Hf<sub>4</sub>HgRh (P4/mmm, no. 123)
functional: r²SCAN
density: 14.03 g/cm³
energy above competing phases: -16 meV/atom
cohesive energy: 5.65 eV/atom
states at Fermi level: 0.58 per eV per atom

sphene (CaO<sub>5</sub>SiTi) (C2/c, no. 15)
functional: r²SCAN+rVV10
density: 3.57 g/cm³
energy above competing phases: -35 meV/atom
cohesive energy: 6.65 eV/atom
lab value: density = 3.5 g/cm³ (titanite)